DFT results

Compound & System & Method & Remark & Result \\
\hline
Cl-modified Al(111) (14.5 Cl nm⁻² added to the bare surface) & recoil ejection of Cl from the surface, kick along the outward normal to the Cl atom, which has 1 Cl-Al bond to the surface and is outermost, 0.83 nm² cell at 0 K, one trajectory after a recoil of 4.307 eV, the departing fragment being the kicked atoms with any ligands that hung on them, less any that have broken away & r2SCAN molecular dynamics & - & magnetic moment within the departing fragment's atomic spheres (at 254.03 fs) 0.00 μB; magnetic moment within the departing fragment's atomic spheres (at 347.09 fs) 0.00 μB \\
initially bare amorphous HfO2, then modified (O replaced by 2 F: 0.8 per nm²) & recoil ejection of HfF from the surface, kick along the outward normal to the group HfF as a whole with ligands that it shared with its neighbours, which has 5 Hf-O and 1 F-Hf bonds to the surface and whose Hf lies 1.08 Å below the highest atom, 1.19 nm² cell at 0 K, one trajectory after a recoil of 20.49 eV, the departing fragment being the kicked atoms with any ligands that hung on them, less any that have broken away & r2SCAN molecular dynamics & a learned potential made the glass & magnetic moment within the departing fragment's atomic spheres (at 13.28 fs) 0.00 μB; magnetic moment within the departing fragment's atomic spheres (at 24.21 fs) 0.00 μB; magnetic moment within the departing fragment's atomic spheres (at 37.84 fs) 0.00 μB; magnetic moment within the departing fragment's atomic spheres (at 51.91 fs) 0.00 μB; magnetic moment within the departing fragment's atomic spheres (at 67.86 fs) 0.00 μB; magnetic moment within the departing fragment's atomic spheres (at 85.69 fs) 0.00 μB \\